Task: estimate the r2SCAN result for PdTl2Br5Cl in I4mm (remark: doubtful).
Answer: directional harmonic mean hole mass ⟨1/mh*⟩⁻¹ 1.115 mₑ

Task: estimate the HSE06 result for the (101) surface of Rb2TeCl6 in I4/m (11.8 Å film).
Answer: calculated smallest direct gap 3.699 eV

Q: What does PBEsol+SOC give for monoclinic Cs2PuO2Cl4(001) surface in C2/m, No. 12 (5.9 Å slab) (remark: doubtful: differences from other cells or methods may come from unequal k-meshes, smearings or other settings)?
A: The largest atomic spin magnetic moment is 1.848 μB and the max. abs. orbital moment on a single atom is 1.630 μB.

Task: estimate the HSEsol result for monoclinic ordered Hf0.5Zr0.5Cl4 in P2, No. 3.
Answer: calculated Eg 4.8 eV

Task: estimate the PBEsol result for a neutral copper interstitial defect (Cu_i) in tetragonal Cs2SnCl4Br2 in I4/mmm, No. 139 (relative to the pure elements, supercell of 36 atoms).
Answer: defect formation enthalpy ΔHf 1.2 eV

Task: estimate the HISS result for a (100) film of RhCo2Pt (about 7 Å thick, with Al for the outermost Co).
Answer: net magnetization 0.8 μB/atom

Q: What does HSE06 give for Ga substituting for Al in FeAlGe in P4/nmm (1 in 8)?
A: The electronic DOS in a window of about ±0.4 eV centered on the Fermi energy is 0.307 states/eV per atom.

Task: estimate the r2SCAN+rVV10 result for orthorhombic Sc2NiAs in Amm2, No. 38.
Answer: electronic DOS in a window of about ±0.2 eV centered on the Fermi energy 0.514 states/eV per atom and average Fermi velocity 3.106 10⁵ m/s

Task: estimate the rVV10 result for hexagonal Ca3IrAl3Si2(10-10) surface in P-62m, No. 189 (17.8 Å slab).
Answer: electron work function 3.1 eV

Q: What does r2SCAN give for tetragonal ordered W0.8Mo0.2(100) surface in I4/m, No. 87 (3.5 Å slab)?
A: The surface formation energy is 3.6 J m-2.

Task: estimate the HSE12s result for tetragonal Ag8Ga(110) surface in I4/mmm, No. 139 (12.1 Å slab).
Answer: electronic DOS in a window of about ±0.2 eV centered on the Fermi energy 0.278 states/eV per atom

Q: What does r2SCAN give for KMgSbCl6 in P312?
A: The electron effective mass m* is 1.40 mₑ.

Q: What does PBEsol give for cubic Cr6GaGe in Pm-3, No. 200?
A: The electronic DOS in a window of about ±0.4 eV centered on the Fermi energy is 0.708 states/eV per atom.

Task: estimate the r2SCAN result for monoclinic Ga8Al3 in C2/m, No. 12.
Answer: electronic DOS in a window of about ±0.4 eV centered on the Fermi energy 0.349 states/eV per atom

Q: What does r2SCAN+D3(BJ)-ATM give for hexagonal Hf2Zr3Sb3 in P63/mcm, No. 193?
A: The electronic DOS in a window of about ±0.4 eV centered on the Fermi energy is 0.785 states/eV per atom.

Q: What does PET-MAD-S 1.6 (machine-learned potential) give for fluorine replacing carbon (FC) (6-fold site) in rhombohedral Al4C3 (sublattice concentration 1/21)?
A: The substitution energy E_sub is -1.9 eV.